{"formula": "beta-lithium nitride", "xc": "diffusion Monte Carlo on cohesion (with LDA's fixed nodes, against r²SCAN+rVV10)", "DMC correction to E_coh [eV per atom]": -0.04}
{"formula": "Mg2TeO5", "sg": "C2/c, #15", "xc": "diffusion Monte Carlo on cohesion (with LDA's fixed nodes, against r²SCAN)", "DMC correction to E_coh [eV per atom]": -0.20}
{"formula": "phospham", "sg": "P1, #1", "xc": "diffusion Monte Carlo on cohesion (with LDA's fixed nodes, against r²SCAN)", "DMC correction to E_coh [eV per atom]": -0.06}
{"formula": "anti-K2NiF4-type Ca4Sb2O", "xc": "diffusion Monte Carlo on cohesion (with LDA's fixed nodes, against r²SCAN+rVV10)", "DMC correction to E_coh [eV per atom]": -0.36}
{"formula": "Na2CsSb", "sg": "Fm-3m, #225", "xc": "diffusion Monte Carlo on cohesion (with LDA's fixed nodes, against r²SCAN+rVV10)", "DMC correction to E_coh [eV per atom]": -0.12}
{"formula": "Cs2SeF6", "sg": "Fm-3m, #225", "xc": "diffusion Monte Carlo on cohesion (with LDA's fixed nodes, against r²SCAN)", "DMC correction to E_coh [eV per atom]": -0.18}
{"formula": "Ca7Zr3Sb2O18", "sg": "P3", "xc": "diffusion Monte Carlo on cohesion (with LDA's fixed nodes, against r²SCAN)", "DMC correction to E_coh [eV per atom]": -0.06}
{"formula": "ordered Cs0.4Na0.2Li0.4I", "sg": "C2/m, #12", "xc": "diffusion Monte Carlo on cohesion (with LDA's fixed nodes, against r²SCAN+rVV10)", "DMC correction to E_coh [eV per atom]": 0.03}
{"formula": "chrysoberyl (beryllium aluminate)", "xc": "diffusion Monte Carlo on cohesion (with LDA's fixed nodes, against r²SCAN)", "DMC correction to E_coh [eV per atom]": -0.03}
{"formula": "SeI2O6", "sg": "C2/c, #15", "xc": "diffusion Monte Carlo on cohesion (with LDA's fixed nodes, against r²SCAN+rVV10)", "DMC correction to E_coh [eV per atom]": -0.25}
{"formula": "K2NiF4-type ZrBa2O4", "xc": "diffusion Monte Carlo on cohesion (with LDA's fixed nodes, against r²SCAN)", "DMC correction to E_coh [eV per atom]": -0.07}
{"formula": "rubidium tellurite", "sg": "P-3, #147", "xc": "diffusion Monte Carlo on cohesion (with LDA's fixed nodes, against r²SCAN)", "DMC correction to E_coh [eV per atom]": -0.12}